First-principles data

Within rev-vdW-DF2//r²SCAN+rVV10, the reaction [C4H9S]* + Mo(NMe2)4 → NMe2* + [C4H9S]Mo(NMe2)3 (Mo(NMe2)4 = tetrakis(dimethylamido)molybdenum) at a full inhibitor layer of butanethiol (bound by BuSH → C4H9S* + ½ H2; 5.6 per nm²) on pristine TiN(100) (simulation cell cross-section 1.78 nm²) (remark: not checked against measurements; from a constrained structure, not a true saddle; its electronic state is in doubt; the reference layer relaxed to a lower form) is found to have a ΔE_TS (vs. separated reactants) of 7.05 eV and an activation barrier from the adsorbed state of 7.61 eV.

Within optB88-vdW//r²SCAN+rVV10, the reaction [C7H5O]* + HfCp(NMe2)3 → NMe2* + [C7H5O]Hf(C5H5)(NMe2)2* (HfCp(NMe2)3 = (cyclopentadienyl)tris(dimethylamido)hafnium) at a full inhibitor layer of benzaldehyde (bound by benzaldehyde → C7H5O* + ½ H2; 2.5 per nm²) on clean Ru(0001) surface (simulation cell cross-section 1.57 nm²) (remark: not checked against measurements; a higher saddle may lie on the way; a surface atom is drawn up, over an unknown barrier; from a constrained structure, not a true saddle) is found to have a ΔE_TS (vs. separated reactants) of 0.79 eV and an activation barrier from the adsorbed state of 1.97 eV.

The reaction O-[C6H11]* + MoCl5 → O-MoCl4* + [C6H11]Cl at a full inhibitor layer of 3-hexyne (bound by hexyne + H* → C6H11*; 2.7 per nm²) on amorphous MoO3 with 4.1 OH per nm² (a model of molybdenum's native oxide) (1.46 nm² cell) was studied in rev-vdW-DF2//r²SCAN+rVV10 (remark: not checked against measurements; a structure isn't fully relaxed; from a constrained structure, not a true saddle; one patch of a glass that a learned potential made), where its ΔE_TS (vs. separated reactants) equals 2.23 eV and its activation barrier from the adsorbed state equals 2.86 eV.

Within r²SCAN+rVV10, the reaction B-C + HF → B-F + H-C of one molecule with one B-C bond in amorphous SiBCN network in which 8% of the atoms are hydrogen (simulation cell Si28B24N54C8H10) (single bond of length 1.59 Å chosen for a low saddle-point energy, nearest neighbours 2 N and 1 C for the attacked B, 3 B and 1 Si for the leaving C, angles to the bond at the latter 99°, 116° and 126°) (remark: barely checked against measurements; the glass is a bond-switching model; this glass's gap and easiest reactions may be those of defects; probably about 0.2 eV too low, to judge by coupled cluster on molecules) is found to have an energy of the transition state with respect to the separated reactants (free molecule and glass) of 0.05 eV and a ΔE‡ relative to the molecule's lowest minimum beside the bond of 0.87 eV.

Within rev-vdW-DF2//r²SCAN+rVV10, the reaction [C4H10O3P]* + Mo(CO)6 → [C4H10O3P]Mo(CO)5* + CO at a full inhibitor layer of butylphosphonic acid (bound by BuPO3H2 + OH* → PC4H10O3* + H2O; 3.4 per nm²), less one molecule per cell, on amorphous SiO2 surface bearing 4.1 OH groups per nm² (simulation cell cross-section 1.45 nm²) (remark: not checked against measurements; an unconfirmed saddle; one patch of a glass that a learned potential made; the slab has a lower form) is found to have a ΔE_TS (vs. separated reactants) of 0.53 eV and an activation barrier from the adsorbed state of 1.30 eV.

Within rev-vdW-DF2//r²SCAN+rVV10, the reaction Ru(tmm)(CO)3 → C7H5O3Ru* + H* (by C-H scission; Ru(tmm)(CO)3 = tricarbonyl(trimethylenemethane)ruthenium) at a full inhibitor layer of (dimethylamino)trimethylsilane (bound by SiMe3(NMe2) → SiC5H14N* + ½ H2; 2.0 per nm²) on clean W(110) surface (simulation cell cross-section 1.48 nm²) (remark: not checked against measurements) is found to have a ΔE_TS (vs. separated reactants) of 0.79 eV, an activation barrier from the adsorbed state of 1.07 eV, a shift of the transition-state energy by the inhibitor, inhibited less uninhibited surface, each at its best site of 5.79 eV and an E(adsorbed products) − E(separated reactants) of 0.01 eV.

Within optB88-vdW//r²SCAN+rVV10, the reaction N-H* + MoO2Cl2 → N-MoO2Cl* + HCl at a full inhibitor layer of 1,2-ethanedithiol (bound by ethanedithiol + NH2* → C2H5S2* + NH3; 3.4 per nm²), less one molecule per cell, on non-crystalline Si3N4 with 4.3 surface NH2 and 4.3 surface NH per square nanometer (simulation cell cross-section 1.16 nm²) (remark: not checked against measurements; an unconfirmed saddle; its edge-sharing tetrahedra may be unusually reactive; one patch of a glass that a learned potential made; the reference layer relaxed to a lower form; the slab has a lower form) is found to have a ΔE_TS (vs. separated reactants) of 0.12 eV and an activation barrier from the adsorbed state of 1.01 eV.

The reaction [C2H3O2]* + Mo(cht)(CO)3 → [C2H3O2]Mo(cht)(CO)2* + CO (Mo(cht)(CO)3 = tricarbonyl(cycloheptatriene)molybdenum) at a full inhibitor layer of acetic acid (bound by AcOH + OH* → C2H3O2* + H2O; 5.4 per nm²), less one molecule per cell, on amorphous Al2O3 surface bearing 7.2 OH groups per nm² (simulation cell cross-section 1.11 nm²) was studied in optB88-vdW//r²SCAN+rVV10 (remark: not checked against measurements; from a constrained structure, not a true saddle; one patch of a glass that a learned potential made; the reference layer relaxed to a lower form; the slab has a lower form), where its ΔE_TS (vs. separated reactants) equals 0.73 eV and its activation barrier from the adsorbed state equals 1.79 eV.

Within r²SCAN+rVV10, the reaction O-[C4H12NSi]* + HfCp(NMe2)3 → O-Hf(C5H5)(NMe2)2* + [C4H12NSi]NMe2 (HfCp(NMe2)3 = (cyclopentadienyl)tris(dimethylamido)hafnium) at a full inhibitor layer of bis(dimethylamino)dimethylsilane (bound by SiMe2(NMe2)2 + H* → SiC4H12N* + C2H7N; 1.7 per nm²) on amorphous HfO2 surface bearing 6.7 OH groups per nm² (simulation cell cross-section 1.19 nm²) (remark: not checked against measurements; a higher saddle may lie on the way; an unconfirmed saddle; one patch of a glass that a learned potential made; other bonds change too) is found to have a ΔE_TS (vs. separated reactants) of 1.24 eV and an activation barrier from the adsorbed state of 2.03 eV.

Within optB88-vdW//r²SCAN+rVV10, the reaction HfCl4 → HfCl3* + Cl* at a full inhibitor layer of ethanol (bound by EtOH → C2H5O* + ½ H2; 5.4 per nm²), less one molecule per cell, on clean Co(0001) surface (simulation cell cross-section 1.47 nm²) (remark: not checked against measurements; the inhibitors move aside, over an unknown barrier; the reference layer relaxed to a lower form; the top may be a constrained point on the way into the layer) is found to have a ΔE_TS (vs. separated reactants) of 0.03 eV and a shift of the transition-state energy by the inhibitor, inhibited less uninhibited surface, each at its best site of 1.78 eV.

Within r²SCAN+rVV10, the reaction [C4H9O3P]H* + HfCl4 → [C4H9O3P]HfCl3* + HCl at a full inhibitor layer of butylphosphonic acid (bound by BuPO3H2 → PC4H10O3* + H*; 3.8 per nm²) on bare (001) face of TiSi2 in the C54 structure (Strukturbericht notation) (simulation cell cross-section 1.57 nm²) (remark: not checked against measurements; the slab has a lower form) is found to have a ΔE_TS (vs. separated reactants) of -0.75 eV and an activation barrier from the adsorbed state of 0.61 eV.

The reaction CoCp2 → C10H9Co* + H* (by C-H scission; CoCp2 = bis(cyclopentadienyl)cobalt) at a full inhibitor layer of acetylacetone (enol) (bound by Hacac → C5H7O2* + ½ H2; 2.7 per nm²), less one molecule per cell, on clean Cu(111) surface (simulation cell cross-section 1.48 nm²) was studied in rev-vdW-DF2//r²SCAN+rVV10 (remark: not checked against measurements; the inhibitors move aside, over an unknown barrier), where its ΔE_TS (vs. separated reactants) equals 0.22 eV, its activation barrier from the adsorbed state equals 1.26 eV, its shift of the transition-state energy by the inhibitor, inhibited less uninhibited surface, each at its best site equals 0.22 eV and its E(adsorbed products) − E(separated reactants) equals -0.62 eV.

Within rev-vdW-DF2//r²SCAN+rVV10, the reaction [C6H17N2Si]* + Ru(EtCp)2 → EtCp* + [C6H17N2Si]Ru(EtCp)* (Ru(EtCp)2 = bis(ethylcyclopentadienyl)ruthenium) at a full inhibitor layer of bis(dimethylamino)dimethylsilane (bound by SiMe2(NMe2)2 → SiC6H17N2* + ½ H2; 2.0 per nm²) on clean Mo(110) surface (simulation cell cross-section 1.54 nm²) (remark: not checked against measurements; from a constrained structure, not a true saddle) is found to have a ΔE_TS (vs. separated reactants) of 4.70 eV and an activation barrier from the adsorbed state of 5.38 eV.